Calculated properties

ordered Zr₂ZnIn₀.₂₅Ga₀.₇₅ [Immm], (010) biaxial strain, ε = -4.5%; MS0; density of states within about 0.4 eV of the Fermi energy 0.682 states/eV per atom
SrMnGa [P4/nmm]; HSE (remark: doubtful: it includes the strain energy of another functional's geometry); heat of formation -0.2 eV per atom